Computed values

Compound  Symmetry  Theory  Result
CaBiO(PO4)  P-1, triclinic  DFT (r2SCAN)  electronic permittivity 3.52; ionic permittivity 8.24; refractive index 1.87; birefringence 0.101; reflectance below the gap 0.093; electronic polarisability 12.2 Å³ per formula unit
Bi2InCrO6  P2_1/c, monoclinic  hybrid DFT (HSE06)  electronic permittivity 5.92; refractive index 2.43; birefringence 0.044; reflectance below the gap 0.174; electronic polarisability 18.8 Å³ per formula unit